Calculated properties

B3LYP-D4/C-PCM predicts that the second transition state in the aqueous cleavage of the Si-N bond of Si(OH)3-NH2 (a cluster model of silicon nitride) by water (4 further explicit waters, in pure water, associative path; at this point: 2 H transfers) has a Si(central)–N(leaving) bond length of 1.949 Å and an absolute value of the imaginary frequency of 792 cm⁻¹.
ωB97X-D3(BJ) predicts that an intermediate of the gas-phase reaction Si(CH3)3(N(CH3)2) + Si(NH2)4 → Si(CH3)3(NH2) + Si(NH2)3(N(CH3)2) (singlet, with both the old and the new bonds; second reactant: a molecular model of an amino group; surface modeled: silicon nitride) has a Si-N distance (shorter bond that the reaction breaks) of 1.90 Å, a Si-N Mayer bond order (shorter bond that the reaction breaks) of 0.73, a Si-N distance (longer bond that the reaction breaks) of 1.92 Å, a Si-N Mayer bond order (longer bond that the reaction breaks) of 0.82, an internuclear distance R(Si–N) for the shorter bond formed on going from reactants to products of 1.95 Å and a Mayer bond order (MBO) of the shorter Si–N bond made in the reaction of 0.64.
ωB97X-D3(BJ) gives the transition state of the gas-phase reaction Si(CH3)3(N(CH3)2) + SiF(OSiH3)3 → SiF(CH3)3 + Si(OSiH3)3(N(CH3)2) (singlet path; second reactant: a molecular model of a fluoride; surface modeled: silica) a d(Si–N) of the breaking bond of 2.06 Å, a Mayer bond order (MBO) of the Si–N bond being broken of 0.58, a d(Si–F) of the breaking bond of 2.21 Å, a Mayer bond order (MBO) of the Si–F bond being broken of 0.24, a r_Si–F (forming bond) of 1.82 Å and a Mayer bond order of the forming Si-F bond of 0.61.
B3LYP-D4/C-PCM predicts that the fifth intermediate in the aqueous cleavage of the Si-N bond of Si(NH2)2F-N(SiH3)2 (a cluster model of silicon nitride) by H3PO4 (3 further explicit waters, etchant at 1 mol/L, associative path; at this point: adduct) has a Si(central)–N(leaving) bond length of 1.986 Å.
B3LYP-D4/C-PCM predicts that the fourth intermediate in the aqueous cleavage of the Si-N bond of Si(NH2)3-N(SiH3)2 (a cluster model of silicon nitride) by water (helped by NH4⁺) (3 further explicit waters, etchant at 1 mol/L, associative path; at this point: adduct) has a Si(central)–N(leaving) bond length of 1.816 Å.
B3LYP-D4/C-PCM predicts that the first transition state in the aqueous cleavage of the Si-N bond of SiH(OH)2-NHSiH3 (a cluster model of silicon nitride) by OH⁻ (3 further explicit waters, etchant at 1 mol/L, associative path; at this point: Si-O forms and 2 H transfers) has a Si(central)–N(leaving) bond length of 1.739 Å, an absolute value of the imaginary frequency of 485 cm⁻¹, a length of the partially formed Si-O bond of 2.176 Å and an entering group–reaction centre–leaving group angle of 81 degrees.
B3LYP-D4/C-PCM predicts that the third transition state in the aqueous cleavage of the Si-N bond of Si(NH2)3-NHSi(CH3)3 (a cluster model of SiCN) by acid hydrolysis with H3O⁺ (3 further explicit waters, etchant at 1 mol/L, associative path; at this point: 2 H transfers) has a Si(central)–N(leaving) bond length of 1.733 Å and an absolute value of the imaginary frequency of 842 cm⁻¹.
B3LYP-D4/C-PCM predicts that the second intermediate in the aqueous cleavage of the Si-N bond of Si(NHSiH3)2(NH2)-NHSiH3 (a cluster model of silicon nitride) by HF with H3O⁺ (3 further explicit waters, etchant at 1 mol/L, its parts already together, associative path; at this point: adduct) has a Si(central)–N(leaving) bond length of 1.865 Å, an internuclear separation R(Si–F) of the new bond of 1.729 Å and an angle θ between the newly formed bond and the bond to the leaving group (LG) of 88 degrees.
B3LYP-D4/C-PCM gives the second intermediate in the aqueous cleavage of the Si-N bond of Si(NH2)2F-NHSiH3 (a cluster model of silicon nitride) by H2O2 (keeping its O-O bond) (3 further explicit waters, etchant at 1 mol/L, associative path; at this point: adduct) a Si(central)–N(leaving) bond length of 1.717 Å, an internuclear separation R(Si–O) of the new bond of 1.881 Å and an angle θ between the newly formed bond and the bond to the leaving group (LG) of 90 degrees.
ωB97X-D3(BJ) predicts that the transition-state structure for vapor-phase formation of CH$_3$N(CH$_3$)SiH$_2$CH$_2$SiH$_2$CH$_3$ from HN(CH$_3$)$_2$ and cyclo-(CH$_2$SiH$_2$CH$_2$SiH$_2$) (singlet path; second reactant: a molecular model of a carbosilane ring of two Si; surface modeled: a low-k organosilicate) has a r_Si–N (forming bond) of 1.89 Å and a Mayer bond order of the forming Si-N bond of 0.69.
B3LYP-D4/C-PCM gives the second transition state (TS2) for breaking the Si-N bond of the Si3N4 model cluster Si(NH$_2$)F$_2$-NH$_2$ with HF in water (3 further explicit waters, etchant at 1 mol/L, associative path; at this point: 2 H transfers) a Si(central)–N(leaving) bond length of 1.702 Å and an absolute value of the imaginary frequency of 476 cm⁻¹.
B3LYP-D4/C-PCM gives the second intermediate in the aqueous cleavage of the Si-N bond of SiF2-NH in the ring SiF2NH(SiH2NH)2 (a cluster model of silicon nitride) by HF2⁻ (3 further explicit waters, etchant at 1 mol/L, associative path; at this point: adduct) a Si(central)–N(leaving) bond length of 1.997 Å, an internuclear separation R(Si–O) of the new bond of 1.815 Å and an angle θ between the newly formed bond and the bond to the leaving group (LG) of 172 degrees.
B3LYP-D4/C-PCM predicts that the seventh transition state in the aqueous cleavage of the Si-N bond of Si(NH2)3-NHSiH3 (a cluster model of silicon nitride) by H2SO4 (3 further explicit waters, etchant at 1 mol/L, its parts already together, associative path; at this point: Si-N breaks) has a Si(central)–N(leaving) bond length of 2.632 Å and an absolute value of the imaginary frequency of 106 cm⁻¹.
B3LYP-D4/C-PCM predicts that the first transition state in the aqueous cleavage of the Si-N bond of Si(OH)2F-NHSiH3 (a cluster model of silicon nitride) by HF with H3O⁺ (3 further explicit waters, etchant at 1 mol/L, its parts already together, associative path; at this point: Si-F forms and H transfer) has a Si(central)–N(leaving) bond length of 1.823 Å, an absolute value of the imaginary frequency of 198 cm⁻¹, a length of the partially formed Si-F bond of 2.342 Å and an entering group–reaction centre–leaving group angle of 79 degrees.
ωB97X-D3(BJ) predicts that the transition state of the gas-phase reaction NH3 + SiH(NH2)3 → H2 + Si(NH2)4 (singlet path; second reactant: a molecular model of a hydride on nitride; surface modeled: silicon nitride) has a r_Si–N (forming bond) of 1.88 Å and a Mayer bond order of the forming Si-N bond of 0.71.
B3LYP-D4/C-PCM gives the first transition state in the aqueous cleavage of the Si-N bond of SiF-NH at a corner of the cage Si4(NH)6, whose other corners bear H (a cluster model of silicon nitride) by acid hydrolysis with H3O⁺ (3 further explicit waters, etchant at 1 mol/L, associative path; at this point: Si-O forms) a Si(central)–N(leaving) bond length of 1.865 Å, an absolute value of the imaginary frequency of 61 cm⁻¹, a length of the partially formed Si-O bond of 2.617 Å and an entering group–reaction centre–leaving group angle of 177 degrees.
ωB97X-D3(BJ) gives the transition state of the gas-phase reaction NH3 + SiF(OSiH3)3 → HF + Si(NH2)(OSiH3)3 (singlet path; second reactant: a molecular model of a fluoride; surface modeled: silica) a r_Si–N (forming bond) of 1.85 Å and a Mayer bond order of the forming Si-N bond of 0.89.
B3LYP-D4/C-PCM predicts that the second intermediate in the aqueous cleavage of the Si-N bond of Si(NH2)-NH at a corner of the cage Si4(NH)6, whose other corners bear H (a cluster model of silicon nitride) by HF2⁻ (3 further explicit waters, etchant at 1 mol/L, associative path; at this point: adduct) has a Si(central)–N(leaving) bond length of 2.124 Å, an internuclear separation R(Si–F) of the new bond of 1.718 Å and an angle θ between the newly formed bond and the bond to the leaving group (LG) of 174 degrees.
B3LYP-D4/C-PCM predicts that the second intermediate in the aqueous cleavage of the Si-N bond of Si(OH)3-NHSi(OH)3 (a cluster model of silicon nitride) by water (3 further explicit waters, in pure water, associative path; at this point: adduct) has a Si(central)–N(leaving) bond length of 2.076 Å.
B3LYP-D4/C-PCM predicts that the third intermediate in the aqueous cleavage of the Si-N bond of SiF-NH at a corner of the cage Si4(NH)6, whose other corners bear H (a cluster model of silicon nitride) by water (helped by H3PO4) (3 further explicit waters, etchant at 1 mol/L, associative path; at this point: adduct) has a Si(central)–N(leaving) bond length of 1.858 Å, an internuclear separation R(Si–O) of the new bond of 1.673 Å and an angle θ between the newly formed bond and the bond to the leaving group (LG) of 116 degrees.
B3LYP-D4/C-PCM gives the first transition state in the aqueous cleavage of the Si-N bond of Si(NH2)-NH at a corner of the cage Si4(NH)6, whose other corners bear H (a cluster model of silicon nitride) by F⁻ (3 further explicit waters, etchant at 1 mol/L, associative path; at this point: Si-F forms) a Si(central)–N(leaving) bond length of 1.800 Å, an absolute value of the imaginary frequency of 132 cm⁻¹, a length of the partially formed Si-F bond of 2.350 Å and an entering group–reaction centre–leaving group angle of 179 degrees.
B3LYP-D4/C-PCM predicts that the second transition state in the aqueous cleavage of the Si-N bond of Si(OH)3-N(SiH3)2 (a cluster model of silicon nitride) by HF with H3PO4 (3 further explicit waters, etchant at 1 mol/L, its parts already together, associative path; at this point: 2 H transfers) has a Si(central)–N(leaving) bond length of 1.753 Å and an absolute value of the imaginary frequency of 580 cm⁻¹.
B3LYP-D4/C-PCM predicts that the third transition state in the aqueous cleavage of the Si-N bond of Si(OSiH3)2(NH2)-NHSiH3 (a cluster model of silicon oxynitride) by water (3 further explicit waters, in pure water, associative path; at this point: Si-N breaks) has a Si(central)–N(leaving) bond length of 2.424 Å and an absolute value of the imaginary frequency of 146 cm⁻¹.
B3LYP-D4/C-PCM gives the fourth transition state in the aqueous cleavage of the Si-N bond of Si(NH2)2(OH)-NHSiH3 (a cluster model of silicon nitride) by HCl (3 further explicit waters, etchant at 1 mol/L, its parts already together, associative path; at this point: Si-N breaks and Si-Cl breaks) a Si(central)–N(leaving) bond length of 2.560 Å and an absolute value of the imaginary frequency of 111 cm⁻¹.